r2SCAN meta-GGA gives Ti2Fe4GaAs (titanium iron gallium arsenide) in No. 123 (temperature: 300) a lattice contribution to the thermal conductivity at room temperature, maximized over direction (Boltzmann equation, r2SCAN functional) of 34.01 W/m·K, a mean κ_lat at room temperature with no phonon–isotope scattering (r2SCAN phonon BTE) of 36.62 W/m·K, a τ_4ph⁻¹/τ_tot⁻¹ for heat-carrying modes (r2SCAN-BTE, T = 300 K) of 10.5 %, a phonon mean free path at which the normalized cumulative κ_L reaches 0.5 (BTE with r2SCAN, T = 300 K) of 34.0 nm, a κ_lat along the a axis at room temperature from the phonon Boltzmann equation in r2SCAN of 34.01 W/m·K and a BTE-calculated b-direction phonon thermal conductivity κ_ph at room temperature in r2SCAN of 34.01 W/m·K.